DFT results

Calculations on an O atom (bonded to 2 In and 1 Ga; to 2 In, 1 Ga and 1 Zn without the defect; 2.95 Å from the defect) at an O vacancy (charge 0; the missing O was bonded to 2 Ga and 1 Zn; nearest metals Ga at 1.1 Å, Zn at 2.1 Å, Ga at 2.8 Å, Ga at 3.0 Å and Ga at 3.2 Å) in amorphous InGaZnO4 with r²SCAN (remark: not checked against measurements; a learned potential made the glass; with the core hole its sign may differ) yield an initial-state O 1s core-level binding energy shift relative to the O average in the defect-free film of 0.51 eV and a defect-induced initial-state shift in the O 1s binding energy of the same atom of -0.09 eV.